Simulation summary

Ga₅PAs₂Sb₂ (I-4m2, No. 119), (100) slab, 8.2 Å film by GGA-PBEsol => valence band maximum below the vacuum level 4.65 eV
CuTa₄Te₄Se₄ (I-4m2, No. 119), neutral Cu self-interstitial (Cuᵢ), 26-atom cell by HSE => average DOS within approximately ±0.4 eV of the Fermi level 0.399 states/eV per atom
4H-AgI (P63mc), sheet, 3 layers by rVV10 => valence band maximum below the vacuum level 5.79 eV
VZrS₄ (Pc, No. 7), Bi replacing S (Bi_S) (site 3 of 4), 1 in 16 by GGA-PBEsol => average DOS within approximately ±0.4 eV of the Fermi level 0.457 states/eV per atom, spin polarization around the Fermi energy 39.97 %, M_tot per cell 6.787 Bohr magnetons, largest local spin magnetic moment μ_spin 1.569 Bohr magnetons
RhNb₇ (R-3m, No. 166), neutral Rh vacancy (V_Rh), 32-atom cell, Nb-rich by DFT-LDA (remark: doubtful: it includes the strain energy of another functional's geometry) => formation energy E_f 3.22 eV
CoIr₂Mo (I4/mmm, No. 139) by GGA-PBEsol => average DOS within approximately ±0.2 eV of the Fermi level 0.935 states/eV per atom, average v_F 3.665 10⁵ m/s, spin polarization around the Fermi energy -9.10 %, Hill shear modulus 174.3 GPa, Hill-averaged Young's modulus 441.5 GPa, elastic tensor component C11 480.8 GPa
Ti3Ni4Ge2Si2 (C2/m), Zn substituting for Ni, 1 in 12 by r²SCAN => substitution energy 1.52 eV
IrCaSr₂ (Pnma, No. 62), (010) slab, 4.8 Å film by r2SCAN+SOC (remark: doubtful) => average DOS within approximately ±0.2 eV of the Fermi level 0.539 states/eV per atom